Calculated properties

Formula, Space group, Functional, Average volume per atom [Å3/atom]
CdTeO3, "Pnma, orthorhombic", GGA-PBE, 14.9